First-principles data

| formula | space group | case | measured | theory | remark | result |
|---|---|---|---|---|---|---|
| Rb2SiH5F | I4mm | (100) surface, 8.6 Å film | - | r²SCAN | - | IP 4.5 eV |
| B1 magnesium selenide | - | substitutional calcium impurity at the magnesium site (Ca<sub>Mg</sub>), 1 in 27 | - | HSE06 | - | a 5.485 Å; average of the 6 shortest interatomic distances from the doping site 2.847 Å; relative variation of the volume per atom 1.058 % |
| triclinic Ag<sub>2</sub>S<sub>2</sub>SeTeY<sub>2</sub> | P1 | - | - | PBEsol | - | longitudinal sound speed in the polycrystalline material 4.092 km/s; transverse elastic wave velocity in the polycrystal 2.170 km/s; Debye temperature from elastic constants 252.7 K |
| (10-10)-oriented trigonal Br<sub>6</sub>CrLiRb<sub>2</sub> surface | P-3m1 | 6.3 Å film | - | MS1 | - | IP 6.0 eV |
| triclinic BaScTe<sub>3</sub> | P-1 | substitutional lutetium impurity at the scandium site (Lu<sub>Sc</sub>), 1 in 6 | - | PET-MAD-S 1.6 (machine-learned potential) | doubtful: it relaxed to a cell whose proportions differ from the given one's by over 8% | substitutional energy -0.3 eV |
| (111)-oriented cubic OSc<sub>6</sub>Sn<sub>2</sub> surface | Fm-3m | 15.3 Å film | - | r²SCAN | - | calculated E<sub>g</sub> 0.0 eV |
| monoclinic Na<sub>4</sub>S<sub>3</sub>SeSr<sub>2</sub> | Cm | - | - | BEEF-vdW | - | SrNa<sub>2</sub>S<sub>2</sub>–SrNa<sub>2</sub>Se<sub>2</sub> mixing energy (P-3m1 endmembers as reference) 4.658 meV/atom |
| orthorhombic C<sub>4</sub>HfNbTa<sub>2</sub> | Pmm2 | neutral missing niobium atom (v<sub>Nb</sub>), 32-atom cell | - | r²SCAN | doubtful | average DOS within approximately ±0.4 eV of the Fermi level 0.251 states/eV per atom |
| rhombohedral zinc telluride | R-3m | 2D form, 2 layers | bulk ZnTe (zinc blende, F-43m): band gap = 2.25 eV | HISS | - | calculated minimum vertical band gap 2.156 eV; directionally averaged hole effective mass (harmonic mean) 0.245 m_0 |
| hexagonal Ba<sub>2</sub>Ga<sub>3</sub>Si | P-6m2 | neutral barium self-interstitial (Ba<sub>i</sub>), 24-atom cell | - | r²SCAN | - | maximum displacement of a host atom from its unrelaxed position 0.603 Å |
| Sc2Ru4GaAl | P4/mmm | - | - | r²SCAN | - | a 4.369 Å; unit-cell parameter c 6.187 Å |
| tetragonal Co<sub>2</sub>CuHf<sub>3</sub> | P4/mmm | substitutional cadmium impurity at the copper site (Cd<sub>Cu</sub>), 1 in 4 | - | r²SCAN | - | average DOS within approximately ±0.4 eV of the Fermi level 0.586 states/eV per atom; degree of spin polarisation around E<sub>F</sub> 34.20 %; total spin magnetic moment of the cell 6.38 Bohr magnetons; highest spin moment of any atom 1.514 Bohr magnetons |
| trigonal Hf<sub>3</sub>S<sub>6</sub>Se<sub>4</sub>Zr<sub>2</sub> | P3m1 | neutral interstitial oxygen atom (O<sub>i</sub>), 45-atom cell, from the pure elements | - | r2SCAN+D3(BJ)-ATM | doubtful: it includes the strain energy of another functional's geometry | ΔE<sub>f</sub> -1.6 eV |
| (001)-oriented cubic BiPtS surface | P2<sub>1</sub>3 | 6.3 Å film | - | r²SCAN | - | conduction band minimum below the vacuum level 4.3 eV |
| (100)-oriented orthorhombic lithium zirconate surface | Cmmm | 4.2 Å film | - | r²SCAN | - | specific surface energy 0.8 J/m^2 |
| orthorhombic Ag<sub>2</sub>CrF<sub>8</sub>Ga | Cmmm | neutral missing fluorine atom (v<sub>F</sub>) (next to 1 Cr), 24-atom cell | - | HSE06 | doubtful | calculated largest eigenvalue gap in the neighborhood of the Fermi level 1.660 eV |